1. ZrWN2 (space group P-6m2): LDA (remark: doubtful: it includes the strain energy of another functional's geometry) formation energy -1.53 eV per atom
2. Nb4Ir3P8 (space group P-4m2): BLYP (remark: doubtful: it includes the strain energy of another functional's geometry) formation energy -0.30 eV per atom
3. BiGeSbTe4 (space group I-4m2): PBE formation energy -0.01 eV per atom
4. HfWCN (space group R3m): rev-vdW-DF2 (remark: doubtful: it includes the strain energy of another functional's geometry) formation energy -0.81 eV per atom
5. NbWCSi (space group Pmm2): PBE formation energy -0.06 eV per atom
6. MnCuTe2 (space group P4/mmm): PBE (remark: doubtful: it includes the strain energy of another functional's geometry) formation energy 0.01 eV per atom
7. Pd2ScHg (space group Fm-3m): SevenNet-l3i5 (machine-learned potential) formation energy -0.64 eV per atom
8. SnGe2Te3 (space group C2/m): MACE-MPA-0 (machine-learned potential) formation energy -0.16 eV per atom